{"formula": "Cd2PbSnS4", "sg": "Cmmm", "xc": "LDA", "ΔHf [eV/atom]": -0.54}
{"formula": "orthorhombic Zr₂Hf₃N₅", "sg": "Immm", "case": "-2% biaxial strain in the (100) plane", "xc": "r²SCAN", "average DOS within approximately ±0.2 eV of the Fermi level [states/eV per atom]": 0.276, "strain energy [meV/atom]": 16.79, "direction-averaged in-plane stress σip (positive for tension) [GPa]": -11.84}
{"formula": "orthorhombic LiRb₅S₆", "sg": "Amm2", "xc": "PBE", "electron effective mass m* [m_e]": 0.77}
{"formula": "MgZnSi2N4", "sg": "P21", "xc": "PBE+D3(BJ)", "calculated min. direct gap [eV]": 3.892}